[DFT-r2SCAN] monoclinic Sc2PdGe in P21/m: calculated band gap = 0.00 eV
[DFT-r2SCAN] BaGeO2(SO4) in P-1: volume = 14.7 Å³/atom